Computed values

Task: estimate the r2SCAN+rVV10 result for rhombohedral BiI3.
Answer: hole mass (in the ab plane) 1.9 m_e and hole mass (along c) 2.1 m_e

Q: What does hybrid DFT (HSE06) give for orthorhombic Sr2InSbS5 (space group Cmc2_1, #36)?
A: The calculated least direct gap is 2.42 eV, the calculated band gap with spin-orbit coupling is 1.87 eV and the calculated least direct gap with spin-orbit coupling is 2.37 eV.